crystal & system & functional & remark & r(Ta_attacked–N_leaving) [Å] & internuclear distance r between the attacked tantalum and the oxygen of the attacking molecule [Å] & internuclear distance r from the transferred H to the O of the attacking molecule [Å] & r(leaving N···transferred H) [Å] \\
\hline
glassy Ta3N5 & reaction Ta-N + CH3OH → Ta-OCH3 + H-N of one molecule with one Ta-N bond, at one 1.98 Å bond picked for a low transition state, with the attacked Ta bonded to 5 N, and the leaving N to 3 Ta at angles of 95° and 159° to the bond, in the product & r2SCAN+rVV10 & a learned potential made the glass; the attacked bond doesn't fully break & 2.17 & 2.06 & 3.62 & 1.04 \\